Simulation summary

compound; space group; case; theory; remark; average electron effective mass [m0]
ScBi3O4S2; Amm2, No. 38; -; DFT-PBEsol; -; 0.73
Cs2AgVO4; Cmc2_1, No. 36; -; DFT-PBE; -; 0.61
zhangpeishanite (BaFCl); -; -; GLLB-SC; -; 0.58
TaNbP2O10; P4mm, No. 99; -; DFT-PBEsol; -; 1.50
WMoSe3Te; Pmn2_1, No. 31; -; r2SCAN+rVV10; doubtful; 0.46
LiAgI2O6; P3, No. 143; -; PBE+D3(BJ); -; 1.09
Sn2Ge2AsS2Cl; Pm, No. 6; -; rev-vdW-DF2; -; 0.56
Sb4S3Te3; C2/m; sheet, 2 layers; PBE+D3(BJ); -; 0.12
In2SeS; P-3m1, No. 164; -; DFT (LDA); -; 0.07
AlInGa6N8; Cm, No. 8; -; DFT-r2SCAN; -; 0.18
Pb4HfZrTi2O12; I4mm, No. 107; -; DFT-PBEsol; doubtful; 0.92
InGaSe2; Pm, No. 6; -; DFT (LDA); -; 0.06
NaLiTaNbO6; R3; -; DFT-PBEsol; -; 1.16
Ge2SeS3; C2, No. 5; -; DFT-PBEsol; -; 0.68
Rb2KB2Ta3O12; Amm2, No. 38; -; DFT-PBEsol; -; 0.54
Cd3HgTe4; P-43m; -; DFT-PBEsol; -; 0.03
GaB3P4; P-43m, No. 215; -; DFT-PBE; -; 0.25
SrPbSiGeO6; Pmmm; -; DFT-PBE; -; 0.21
In2Ga2P3As; Amm2, No. 38; -; GLLB-SC; -; 0.09
MgGeSn2O6; R3, No. 146; -; DFT-PBE; -; 0.81
ReO3-type ScF3; -; -; WC; doubtful; 1.57
SnGeSi2O8; P1, No. 1; -; DFT-PBE; -; 0.68
ZnCd3Se4; I-42m, No. 121; sheet, layer count 5; DFT (LDA); -; 0.13
PdPt3S4; Fmmm, No. 69; -; DFT-r2SCAN; -; 0.80
Y3NbO7; Cmcm, No. 63; -; DFT-PBEsol; doubtful; 1.61
NiSnBr6; R3, No. 146; -; rev-vdW-DF2; -; 2.34
In2Al2GaAs5; C2, No. 5; -; PBE+D3(BJ); -; 0.05
BiSbSeTe2; R3m, No. 160; sheet, layer count 2; PBE+D3(BJ); -; 0.09
CuCd2ScS4; I-42m; -; DFT-PBEsol; -; 0.30
In3Al2As5; Imm2, No. 44; -; DFT-PBEsol; -; 0.04
ScGaAl6N8; P1, No. 1; -; PW91; -; 0.30
WMo3S5Se3; Pm, No. 6; -; DFT (LDA); doubtful; 0.66